Calculated properties

Formula & System & Functional & Remark & Harmonic wavenumber (intensity-weighted mean) [cm-1] \\
\hline
α-cristobalite SiO₂(101) slab bearing 4.9 single silanols (≡Si-OH) per square nanometer of surface & band of the Si-O stretch of OH bonded to Si (mixed with the bend of OH bonded to Si; motion of the slab's own bonds; the lower in wavenumber of 2 such; 2 modes per cell) at the reacting site before the step O-SiMe3* + SiH2Cl2 → O-SiH2Cl* + SiMe3Cl (earlier: SiMe3(NMe2) binds at O-H and loses NMe2 as HNMe2), 1.6 nm² cell & PBEsol & such values missed their lab check in r2SCAN+rVV10 & 884 \\